Be2ZnCd2SSe4 [P1, #1], Cm order with 42% unlike pairs by PBEsol0 => calculated band gap Eg 3.09 eV
PbGe8Si3 [P3m1, #156] by hybrid DFT (HSE06) => calculated band gap Eg 0.00 eV
Ta2Ru4CoNi [P4/mmm, #123], -3% uniaxial strain along [001] by mBEEF => calculated band gap Eg 0.00 eV
TaWCSi [R3m, #160] by DFT (PBEsol) => calculated band gap Eg 0.00 eV
Mg2RhAl3 [R-3m], at 10 GPa by PBEsol+DMFT => calculated band gap Eg 0.00 eV
TiZr2SSe5 [P3m1] by rev-vdW-DF2 => calculated band gap Eg 0.00 eV
Pb2AgCuS2F2 [P-4m2] by HSE12 => calculated band gap Eg 2.42 eV
TaAsP [P2/c, #13], -1.6% uniaxial strain along [010] by hybrid DFT (HSE06) => calculated band gap Eg 0.00 eV
Si3C4 [C2/m, #12] by hybrid DFT (HSE06) => calculated band gap Eg 1.55 eV
Fr2TeCl6 [Fm-3m, #225], +2.4% biaxial strain in the (110) plane, other dimensions held by CAM-B3LYP => calculated band gap Eg 6.24 eV
PS2 [C2/m, #12] by rev-vdW-DF2 => calculated band gap Eg 0.72 eV
MoRu4Al3 [Cmmm], Cmmm order with 42% unlike pairs by DFT (r2SCAN) => calculated band gap Eg 0.00 eV